Computed values

| Crystal | Symmetry | Method | Remark | E_f [eV/atom] | measured |
|---|---|---|---|---|---|
| ZnFeP2O7 | P1 | r²SCAN | - | -2.12 | - |
| 2H-YCuO2 | P63/mmc | MS2 | doubtful: it includes the strain energy of another functional's geometry | -2.40 | - |
| SnCd2Zn3Te6 | P3m1 | rVV10 | - | -0.32 | - |
| TaCu3 | Fm-3m | HSE | doubtful: it includes the strain energy of another functional's geometry | 0.18 | - |
| ordered HgSe0.5S0.5 | C2/m | PET-OMat-S (machine-learned potential) | - | -0.06 | - |
| ordered Cd0.6Zn0.4S0.6Se0.4 | R3m | GGA-PBEsol | - | -0.66 | - |
| Mg4IrRhSn2 | P-6m2 | PET-OMAD-S (machine-learned potential) | - | -0.45 | - |
| HfTaNiSi3 | Amm2 | RPA@r2SCAN | - | -0.38 | - |
| HfCu3 | Pm-3m | SevenNet-0 (machine-learned potential) | - | -0.01 | - |
| GaBi3SeTe5 | Pm | rev-vdW-DF2 | - | -0.28 | - |
| ordered Ga0.6In0.4As0.8Sb0.2 | Cm | PET-MAD-S 1.6 (machine-learned potential) | - | -0.36 | - |
| RhCuAs | F-43m | r²SCAN | - | -0.14 | - |
| InVO4 | Cmcm | r²SCAN | - | -2.31 | - |
| BiSb3Te6 | R3m | r2SCAN+rVV10 | - | -0.16 | - |
| Ir7In | Fm-3m | PET-OMat-S (machine-learned potential) | - | 0.05 | - |
| Ag3Cl2At | Imm2 | HSE | doubtful: it includes the strain energy of another functional's geometry | -0.58 | - |
| YRhAgZn | F-43m | SevenNet-0 (machine-learned potential) | - | -0.44 | - |
| Ir3RhIn4 | Im-3m | TM | - | -0.22 | - |
| MgIn5O8 | F-43m | MACE-MPA-0 (machine-learned potential) | - | -1.81 | - |
| LaSO | I4/mmm | r²SCAN | - | -2.92 | - |
| NiIn2 | P4/mmm | PET-OMat-S (machine-learned potential) | - | -0.08 | - |
| Ti4HfRu | P4/mmm | r²SCAN | - | -0.24 | - |
| Rb2K2BeAs2 | R-3m | HSE | - | -0.46 | - |
| ordered ZnIn1.5Al0.5O4 | R-3m | WC | doubtful: it includes the strain energy of another functional's geometry | -1.81 | - |
| zinc-blende gallium antimonide | - | r2SCAN+rVV10 | doubtful: it includes the strain energy of another functional's geometry | -0.20 | formation enthalpy = -41.8 kJ/mol, or -0.217 eV/atom (298 K) |
| Ti2V3Ni | R-3m | vdW-DF2 | - | -0.12 | - |
| La7YSe12 | C2 | GGA-PBEsol | - | -1.92 | - |
| Ba4SiGeO8 | Pmn21 | GGA-PBEsol | - | -2.81 | - |
| ordered Mg0.25Cd0.25Zn0.5Se0.5S0.5 | C2 | r2SCAN+D3(BJ)-ATM | - | -1.04 | - |
| MgZn5 | P-62m | HSE | doubtful: it includes the strain energy of another functional's geometry | 0.00 | - |
| NbAgCo4 | F-43m | HSE | doubtful | 0.00 | - |
| LaNiSb | F-43m | DFT-LDA | - | -0.88 | - |